DFT results

a single Hf adatom on monolayer MoS2 by DFT-PBEsol (remark: the same calculation in r2SCAN+rVV10 missed its lab check on barriers; the adatom is metastable, as it's lower once it enters or rearranges the surface; assumes that the spin changes freely along the path) => hopping diffusion barrier in the second easiest direction 0.609 eV